Calculated properties

Calculations on a surface Ru atom (bonded to 9 Ru, and to W of the adsorbate; 0.1 Å above the adsorbate-free surface's top heavy atom) beside reacted WCl6 (split into Cl4W (on Ru) and 2 × Cl (on Ru)) on bare Ru(0001) (coverage 0.99 per nm²) with r2SCAN+rVV10 (remark: other products may be lower) yield a Ru-Ru bond length (min) of 2.64 Å, a longest Ru–Ru bond length of 2.81 Å and a Ru(surface)-W(adsorbate) bond distance of 2.32 Å.